First-principles data

formula, space group, theory, remark, net magnetic moment μ [μB per atom]
Cu11Pd6La2, "R-3m, No. 166", r2SCAN, -, 0.00
RbCoF5, P4/m, r²SCAN+U, -, 0.00
Pt5Ir2Ni8Hf5, "P4/mmm, No. 123", r2SCAN, -, 0.00
Be5Na2P4, "P-4m2, No. 115", r2SCAN, -, 0.00
Al3Fe2Y3O12 garnet, -, r²SCAN+U, -, 0.00
Ni3CoHo4, "Pm, No. 6", r2SCAN, 4f moments left out, 0.00
FeBF5, "P4/n, No. 85", r²SCAN+U, -, 0.00
GdRbTeS, "Pmmn, No. 59", HSE06, -, 0.00
NbMoB2, Amm2, r2SCAN, -, 0.00
Ti2LuKO6, "R3, No. 146", r²SCAN+U, -, 0.00
KH3PO4F, P3, r²SCAN+rVV10, -, 0.00
LuCo6Ge6, P6/mmm, r2SCAN, -, 0.00
BaGe3P2S4, P1, r²SCAN+rVV10, -, 0.00
Cs2NaBF6, "Pc, No. 7", r2SCAN, -, 0.00
RuCrCa2O6, "R-3, No. 148", r²SCAN+U, -, 0.00
La5C2I9, "Iba2, No. 45", r²SCAN+rVV10, -, 0.00
AlSiO6P, "I222, No. 23", PBE, -, 0.00
BaLiCl3, "C222_1, No. 20", r²SCAN+rVV10, -, 0.00
vanadium(II) fluoride, "Pa-3, No. 205", PBE, -, 0.00
BeOsV2P2, "P-4m2, No. 115", r²SCAN+rVV10, -, 0.00
Ti2Mg2K3F13, "Amm2, No. 38", r²SCAN+U, -, 0.00
GaClF2, "C2/m, No. 12", r²SCAN+rVV10, -, 0.00
NaF, P63/mmc, r2SCAN, -, 0.00
GdPdHg, P-62m, PBE, -, 0.00
MnCr5S8, I-4m2, r2SCAN, the magnetic order is undecided, 0.79
LaLiCs2Sb2, "P-4m2, No. 115", r2SCAN, -, 0.00
CoFeSi, "P6_3/mmc, No. 194", r2SCAN, -, 1.09
Y3GaGe, Pnma, r2SCAN, -, 0.10
Bi3PbK2, "R-3m, No. 166", r2SCAN, -, 0.00
VRu2Be, Fm-3m, r2SCAN, -, 0.00
tungsten trifluoride, "R-3c, No. 167", r²SCAN+U, -, 0.00
Zn2FeSc6, "I4/mmm, No. 139", PBEsol, the magnetic order is undecided, 0.04